DFT results

alpha-Al2O3 (space group R-3c, no. 167), substitutional tin impurity at the aluminum site, q = +1; GGA-PBEsol; distance from Sn to O (the 3 nearest O): 1.97 Å; stretching force constant between Sn and O (the 3 nearest O): 14.8 eV/Å²; distance from Sn to O (the 4th to 6th nearest O): 2.09 Å; stretching force constant between Sn and O (the 4th to 6th nearest O): 7.1 eV/Å²